Calculated properties

HSE06 gives P_Si–H complex near the SiO$_2$/Si(001) interface (model 3) (0.3 Å into the Si from interface 1) (remark: one site in one model; the passivant doesn't stay bonded at the defect; not checked against measurements) a binding energy E$_b$ (> 0 if bound) with respect to the H interstitial 8.3 Å deep in Si, for E$_F$ at the Si VBM of 1.45 eV, a binding energy with respect to the hydrogen interstitial 8.3 Å deep in the silicon (positive when bound) for a Fermi level in the middle of the silicon band gap of 2.57 eV and a binding energy E$_b$ vs. H_i located 8.3 Å into the Si (E$_F$ at the Si CBM, positive = bound) of 2.92 eV.